Q: What does r2SCAN shifted to the HSE06 gap give for YBi₂ScO₆ (yttrium bismuth scandium oxide) [R3]?
A: The n_o(589 nm) is 2.33 and the refractive index for 589 nm light polarised parallel to the c-axis is 2.28.

Q: What does r2SCAN shifted to the HSE06 gap give for InGaS₃ (indium gallium sulfide) [P6₁]?
A: The n_o(589 nm) is 2.47 and the refractive index for 589 nm light polarised parallel to the c-axis is 2.45.

Q: What does r2SCAN shifted to the HSE06 gap give for Zr₂Pd₂AlSb (zirconium palladium aluminum antimonide) [I-42d]?
A: The n_o(589 nm) is 4.99 and the refractive index for 589 nm light polarised parallel to the c-axis is 5.46.

Task: estimate the r2SCAN shifted to the HSE06 gap result for phenakite-type lithium molybdate.
Answer: n_o(589 nm) 1.85 and refractive index for 589 nm light polarised parallel to the c-axis 1.86